Calculated properties

formula; system; functional; remark; activation barrier (from the adsorbed state) [eV]; transition-state energy (relative to the separated reactants) [eV]; reverse barrier [eV]; overall barrier (largest rise from any state to a later one) [eV]
Si(100)-(2×1), with one H on each dimer atom; etch step (*Si)2(*SiH)SiH + HBr(g) → (*Si)2SiHBr + *SiH2 (HBr breaking the Si-Si dimer bond), 1.18 nm² cell; rev-vdW-DF2//r2SCAN+rVV10; r2SCAN+rVV10 missed its lab check on barriers; 1.05; 0.92; 1.84; 1.05
a-SiO2 with F at an areal density of 4.1 × 10¹⁴ cm⁻²; etch step (*O)2SiF2 + HCl(g) → (*O)SiClF2 + *OH (HCl breaking the Si-O back bond), at the silicon atom that originally has 1.56 and 1.58 Å Si-F bonds and 1.60 and 1.61 Å Si-O bonds, losing the 1.61 Å bond, 1.45 nm² per cell; HSE06-D3(BJ)//r2SCAN+rVV10; "r2SCAN+rVV10 missed its lab check on barriers; one patch of a glass that a learned potential made; one site of one small amorphous model; the surface is metastable, as it has a lower form"; 1.53; 1.22; 1.03; 1.53